gas-phase reaction AlMe2(OiPr) + H2O → AlMe2(OH) + iPrOH
functional: PBE0-D3(BJ)
remark: not checked against measurements; the saddle lies below the separated products; the reactants first form a complex; the barrier from the reactants' complex may be much higher
activation enthalpy at 298 K (one step, from separated reactants): -63.5 kJ/mol
activation entropy at 298 K and 1 bar (one step, from separated reactants): -166 J/(mol K)

the gas-phase ligand exchange Si(CH3)3(N(CH3)2) + SiH3N(CH3)2 → Si(CH3)2(N(CH3)2)2 + SiH3CH3
functional: PW6B95-D3(BJ)//ωB97X-D3(BJ)
remark: not checked against measurements
activation enthalpy at 298 K (from separated reactants, singlet path): 194.1 kJ/mol

the gas-phase reaction Pt(CH3)3Cp → Pt(CH3)Cp + C2H6
functional: r2SCAN+rVV10//PBE0-D3(BJ)
remark: the same calculation in ωB97M-V missed its lab check on main-group barriers
activation enthalpy at 298 K (one step): 194.9 kJ/mol

gas-phase reaction Si(CH3)3(OC(CF3)(CHC(CF3)(O))) → Si(CH2)(CH3)(OC(CF3)(CHC(CF3)(O))) + CH4
functional: RPBE//PBE0-D3(BJ)
remark: the same calculation in ωB97M-V missed its lab check on main-group barriers
activation enthalpy at 298 K (one step): 319.9 kJ/mol